{"formula": "second transition state in the aqueous oxidation of the Si-Si bond of SiF3-SiH2BH3⁻ (a cluster model of boron-doped silicon) by HO2⁻", "case": "3 further explicit waters, etchant at 1 mol/L, multistep oxidation; at this point: Si-O forms, Si-Si breaks, O-O breaks and H transfer", "xc": "B3LYP-D4/C-PCM", "remark": "continuum solvation is poor at so high a charge", "interatomic distance r(Si-Si) for the bond to the departing group [Å]": 2.445, "imaginary frequency (absolute value) [cm-1]": 471}